Compound & System & Theory & Remark & Basal-plane static dielectric constant at fixed strain & Static dielectric tensor component ε$_{33}$ at fixed strain \\
\hline
wurtzite GaN with Ca on 6.25% of the cation sites and compensating vacancies on 2.08% of the N sites & stress-free, one quasi-random Ga45Ca3N47 cell & r2SCAN+rVV10 & not checked against measurements & 10.11 & 11.35 \\